Simulation summary

compound, symmetry, system, theory, remark, result
BAs, F-43m, "Ge_B at the As core of the 30° Shockley partial dislocation, Burgers vector 1/6⟨112⟩, line along ⟨110⟩, glide plane (111), core structure: glide set, with its core atoms paired along the line, one defect per 13.5 Å of line", HSE06 on r2SCAN geometries, "the same calculation in r2SCAN missed its lab check in Si; includes the potential of a charged line, which depends on the cell", "defect–dislocation interaction energy at EF = Eg/2 above the VBM, attraction counted as positive, charge -1 at the core and +1 in bulk 0.69 eV; defect–dislocation binding energy for q = +1, positive for attraction 0.49 eV"
ordered GeSe0.75S0.25, No. 2, "gadolinium at the germanium position, an ordered alloy, on the 2i site with 1 S + 2 Se neighbours at a mean 2.53 Å", DD-RSH-CAM + a hydrogenic model with r2SCAN's band mass, this method missed its lab check; 4f levels left out, (+/0) charge transition level above the VBM 1.40 eV; (+/0) charge transition level below the CBM 0.01 eV
α-cristobalite SiO2(101) with 4.9 single silanols per nm², -, "band of the Si-O stretch of O bonded to Hf and Si (mixed with the Hf-O stretch of O bonded to Hf and Si; one mode per cell) at the reacting site after the step O-Hf(C5H5)(NMe2)(OH)* + H2O → O-Hf(C5H5)(OH)2* + HNMe2 (earlier: HfCp(NMe2)3 binds at O-H and loses NMe2 as HNMe2, then H2O replaces the grafted group's NMe2 with OH, releasing HNMe2), 1.6 nm² cell", rev-vdW-DF2, such values missed their lab check in r2SCAN+rVV10; the product may have lower forms, harmonic normal-mode frequency 1027 1/cm
amorphous Ga-Zn-O with Ga:Zn = 2:1, -, "Ga atom (with a share of the trapped electrons; neighbours O at 1.84, 1.86 and 2.03 Å; nearest metal Ga at 2.37 Å; 1.58 Å from the defect) at an O vacancy (charge 0; the missing O was bonded to 3 Ga; nearest metals Ga at 1.6 Å, Ga at 1.7 Å, Zn at 3.4 Å, Zn at 3.4 Å and Ga at 3.5 Å)", LAK ΔSCF on r2SCAN geometries, not checked against measurements; a learned potential made the glass; includes a lasting rearrangement of the glass, Ga 2p binding energy relative to the average for gallium in the defect-free film -0.28 eV
"C2H2 adsorbed on the CO-precovered (4.4 nm⁻²), Al/Co-terminated CoAl(110) surface", -, 0.91 nm² cell, rev-vdW-DF2, -, Bader charge on the adsorbate (net) -1.27 e; Δφ on adsorption -0.34 eV; maximum harmonic vibrational wavenumber of the adsorbate 2993 1/cm
bare Cu(111) slab, -, "one impact of a neutral 25 eV Xe atom, incident along the normal, on a line that passes 0.71 Å from Cu at the top and 1.90 Å from Cu at the top, slab at 0 K, depths below the host's highest atom, negative above it", r2SCAN molecular dynamics, "one trajectory, not a mean", net potential-energy increase ΔEp after 1.3 fs -0.05 eV; net potential-energy increase ΔEp after 11.6 fs -0.07 eV; net potential-energy increase ΔEp after 22.3 fs 0.00 eV; net potential-energy increase ΔEp after 33 fs 0.59 eV; net potential-energy increase ΔEp after 44.2 fs 4.51 eV; net potential-energy increase ΔEp after 51.9 fs 9.14 eV
reaction AlH2(dmap)* → AlH(dmap)* + H* on Al/Cu-terminated η2-CuAl(001) (axes b < c < a), -, dmap: 1-dimethylamino-2-propoxide, RPBE//rev-vdW-DF2, -, activation energy (Ea) relative to the adsorbed reactant state 0.73 eV; ETS relative to the gas-phase reactant -0.70 eV
H-covered InN(000-1) surface, -, "reaction Ga(C2H5)3(g) + H* → Ga(C2H5)2* + C2H6(g) (exchange with a surface group; the molecule's C atom bonds to the surface group's H atom, and the rest of the molecule stays on the surface) at a surface N atom, H on three top atoms in four, 1.30 nm² cell", transition-state theory on ωB97M-V//r2SCAN+rVV10, not checked against measurements, log10(k/s⁻¹) from the adsorbed state at 400 °C 1.4; log10(k/s⁻¹) from the adsorbed state at 550 °C 3.6; log10(k/s⁻¹) from the adsorbed state at 700 °C 5.1
thermal atomic layer deposition of HfN from HfBr4 followed by (CH3)3CNH2 on the mixed Hf/N-terminated HfN(100) surface, -, "doses: 10 Pa for 2 s then 100 Pa for 10 s, with 5 s purges", a mean-field microkinetic model on r2SCAN+rVV10//rev-vdW-DF2 (worse than guessing on published processes), "this model missed its lab check; the model lacks some of a nitride's states, so a lack of growth may be false; no growth of HfN; that may be false, as this functional puts deposition too far uphill", net growth per cycle (GPC) of Hf at 400 °C 0.00 atoms/nm²; net growth per cycle (GPC) of N at 400 °C 0.00 atoms/nm²
single Ti atom adsorbed on free-standing monolayer 2H-MoS2 under −2% biaxial strain, -, -, HSE06, a charge is only barely stable, charge state with the lowest formation energy at midgap EF 1 e; highest thermodynamically stable charge state 2 e; most negative stable charge state -1 e
"SiCl(CH3)3 + CH3 → SiCl(CH2)(CH3)2 + CH4 (abstraction, gas phase)", -, -, transition-state theory with Eckart tunneling on ωB97M-V//ωB97X-D3(BJ), -, base-10 logarithm of the high-pressure-limit probability of reaction per collision at 100 °C -9.7; base-10 logarithm of the high-pressure-limit probability of reaction per collision at 200 °C -8.7; base-10 logarithm of the high-pressure-limit probability of reaction per collision at 300 °C -7.9; base-10 logarithm of the high-pressure-limit probability of reaction per collision at 400 °C -7.3
amorphous In-Zn-O with In:Zn = 1:2, -, "In atom (with a share of the trapped electrons; neighbours O at 2.13, 2.25 and 2.27 Å; nearest metal Zn at 3.07 Å; 2.42 Å from the defect) at interstitial H (charge -1; as a hydroxyl; nearest metals In at 2.4 Å, Zn at 2.5 Å, Zn at 2.5 Å, In at 2.6 Å and Zn at 3.4 Å)", HSE06 ΔSCF on r2SCAN geometries, "not checked against measurements; a learned potential made the glass; it may ionize in a larger cell; metals trap two of the electrons, and in HSE06 such forms are almost never as stable as charge +1; without the cell's charged background, about 0.2 eV higher per unit of positive charge", In 3d binding energy relative to the average for indium in the defect-free film -0.44 eV
product complex of the gas-phase ligand exchange Al(CH3)2Cl + Al(N(CH3)2)3 → Al(N(CH3)2)(CH3)2 + Al(N(CH3)2)2Cl, -, singlet, PW6B95-D3(BJ)//ωB97X-D3(BJ), not checked against measurements, ΔH(298 K) relative to separated reactants -244.2 kJ mol⁻¹
"SiH3N(CH3)2* dissociation to SiH2N(CH3)2* + H* on the Ni/Si termination of NiSi(111), EtCp-precovered at 1.9 nm⁻²", -, 1.54 nm² cell, rev-vdW-DF2, the saddle has no imaginary mode on a rigid slab; the saddle is mainly another motion than the bond's breaking, "breaking Si-H bond distance at the TS 1.51 Å; Q_ads^TS (Bader, net) -0.08 e; zero-point energy correction to the forward activation energy -0.03 eV"
ordered Hf0.5Zr0.5O2, Pc, "C(O) center, on the O site with 2 Hf + 2 Zr neighbours at a mean 2.19 Å, net spin 0 μB at charge +2 and 1 μB at charge +1, in a metastable form at charge +2", HSE06, one charge is never the lowest (negative U), configuration-coordinate difference ΔQ between the q = +2 and q = +1 equilibrium geometries 3.15 amu^½ Å; largest atomic displacement between the +2 and +1 charge states 0.26 Å
Mo diffusing along the (10-12)[1-210] STGB of hcp Ru, -, -, RPBE, the same calculation in r2SCAN missed its lab check, "Arrhenius activation energy for diffusion along [1-210], including any point-defect formation term 3.62 eV; Arrhenius activation energy for diffusion along [10-1-1], including any point-defect formation term 3.95 eV; change in diffusion activation energy from bulk to boundary (direction of lowest activation energy) -1.27 eV; ΔQ + E_seg for the direction of lowest activation energy, with ΔQ = Qgb − Q_bulk -1.50 eV"